Calculated properties

## InGaZnO$_{4}$ (amorphous, quench rate = 3 K/ps), O atom (bonded to 1 In, 2 Ga and 1 Zn; 2.87 Å from the defect) at an O vacancy holding one H (charge +1; as H on metal; the missing O was bonded to 2 In, 1 Ga and 1 Zn; nearest metals Ga at 1.6 Å, Zn at 2.0 Å, In at 2.2 Å, In at 2.6 Å and Zn at 3.3 Å)
LAK on r2SCAN geometries results
remark: such values missed their lab check; a learned potential made the glass
oxygen-17 quadrupolar coupling C_Q: 1.81 MHz